Simulation summary

- (010)-oriented FeYbGe surface (C2/m, monoclinic), 6.1 Å thick film: PBEsol average nearest-neighbor distance 2.474 Å, extent of the slab's atomic coordinates along the surface normal 4.138 Å, shortest interatomic distance 2.198 Å
- Ga6P4AsSb (Pm, monoclinic), neutral Sb(P) defect (site 1 of 4), supercell size: 24 atoms: r2SCAN mean outward NN displacement Δr around the defect 0.158 Å, largest host-atom relaxation distance 0.175 Å
- NiC4N6 (P4_2/mnm, tetragonal), Sb(Ni) defect, 1 out of 4: PBEsol energy of substitution 1.1 eV
- Cu3Mg2Ge (P6_3/mmc, hexagonal), Li(Mg) defect, 1 out of 12: HSE06 energy of substitution 0.0 eV
- YbAgO2 (R-3m), neutral O interstitial, 28-atom cell, from the pure elements: rMS-RPBEl (remark: doubtful: it includes the strain energy of another functional's geometry) formation enthalpy 1.6 eV
- AlHf3N (Cmcm, orthorhombic): TASK electronic DOS in a window of about ±0.4 eV centered on the Fermi energy 0.417 states/eV per atom
- GaIn3Hf12 (P4/mmm, tetragonal), neutral V(Hf) defect (site 5 of 5), supercell size: 32 atoms: r2SCAN electronic DOS in a window of about ±0.4 eV centered on the Fermi energy 0.831 states/eV per atom
- CdO (P63/mmc), (0001) surface, 4.7 Å film: HSE12 theoretical E_g (direct) 2.240 eV; vs measured: bulk CdO (rocksalt, Fm-3m): smallest direct gap = 2.35 eV (direct optical gap)
- (101)-oriented Ru3NbGe2 surface (P4/mmm, tetragonal), 11.4 Å thick film: mBEEF electron work function 4.6 eV
- SnHg2GeAs4 (I-4, tetragonal): r2SCAN lattice constant a 6.058 Å, length of lattice vector c 11.73 Å
- HgCd2S2Se (Imm2, orthorhombic): PET-MAD-S 1.6 (machine-learned potential) incompressibility 55 GPa
- (001)-oriented Ruddlesden–Popper NiK2F4 surface, 6.5 Å thick film: PBEsol+DMFT (remark: not the ground state) largest long-lived d-shell local moment in the paramagnetic state 1.930 μB, largest unscreened (instantaneous) d-shell local moment 1.948 μB